Simulation summary

Q: What does r2SCAN with HSE06 band edges give for a Ru_W center in WO3 (tungstic oxide) [P2_1/c] (remark: a further charge may be stable)?
A: The upper limit of the stable charge-state range is 2 e.